crystal & space group & case & theory & remark & result \\
\hline
orthorhombic CuSe & - & I-for-Se substitution (4-fold site), on 1 of 18 sublattice sites & PBEsol & - & energy of substitution 0.25 eV \\
tetragonal AlHf₉In₂ & P4/mmm, tetragonal & neutral Al antisite on the In site, supercell size: 24 atoms, reference: pure elements & optB88-vdW & doubtful: it includes the strain energy of another functional's geometry & defect formation enthalpy ΔH_f -0.43 eV \\